First-principles data

Calculations on the band of the O-H stretch of OH bonded to Si (one mode per cell) at the reacting site after the step O-HfCl3* + H2O2 → O-HfCl2(OOH)* + HCl (earlier: HfCl4 binds at O-H and loses Cl as HCl) on α-cristobalite SiO2(101) surface with 4.9 single silanol groups per nm² (1.6 nm² supercell) with DFT-PBEsol (remark: the product may have lower forms) yield a mean length of the stretching bonds of 0.977 Å.